- low-density amorphous InGaZnO4 (5.24 g/cm³), In atom (neighbours O at 2.04, 2.09, 2.16, 2.21, 2.38 and 2.43 Å; nearest metal Ga at 3.07 Å), pristine structure from quench run 7: LAK ΔSCF on r²SCAN geometries (remark: not checked against measurements; a learned potential made the glass) In 3d core-level shift (CLS) from the mean In binding energy in the pristine film -0.14 eV